First-principles data

LaGaO3 in Pm-3m by optB88-vdW => formation energy -2.93 eV/atom
Cs$_{3}$Co$_{2}$F$_{9}$ in P6$_{3}$/mmc, #194 by PBE+U => formation energy -2.64 eV/atom
Ru2PtAgAl4 in R-3m by LDA => formation energy -0.60 eV/atom
In$_{4}$N$_{3}$As in Pmm2, #25 by SevenNet-0 (machine-learned potential) => formation energy 0.11 eV/atom